Computed values

tetragonal InBi (No. 129), ε_biax = +0.8% in the (110) plane by r²SCAN+D3(BJ) (remark: doubtful: the k-mesh, or the interpolation on it, may be too coarse) -> D(E) averaged from about 0.2 eV below to about 0.2 eV above EF 0.235 states/eV per atom, average Fermi velocity 5.971 10⁵ m/s
tetragonal LiPt4PdSb (No. 123) by TM -> formation energy from the elements -0.3 eV per atom